Computed values

F on O's site in amorphous InGaZnO4 of low density (5.24 g/cm³), at an O site originally bonded to Ga at 1.80 Å, Ga at 1.87 Å, Zn at 1.95 Å, Fermi level at the conduction band minimum, against ½F2 and ½O2 by r²SCAN (remark: a learned potential made the glass; not checked against measurements; one site in one model; the ion has left its site, so it's more like an interstitial near a neutral vacancy) → defect formation energy E^f[X^q] for q = -1 0.34 eV